Formula, Space group, Method, Formation energy [eV/atom]
Be4Ga5Al3O16, P-1, r2SCAN, -2.68
TbNi4In, F-43m, r2SCAN, -0.38
NaZn2Ta2F15, R-3c, r2SCAN, -3.19
Sc3HfN, R-3m, r2SCAN, -0.86
CrO(PO4), P4/n, r2SCAN, -2.10
Gd15Ti9O40, Pm, r2SCAN, -3.62
Ni18TlAl12Te2, P4/mmm, r2SCAN, -0.53
Ge2As2Te5, P-3m1, r2SCAN+D4, 0.00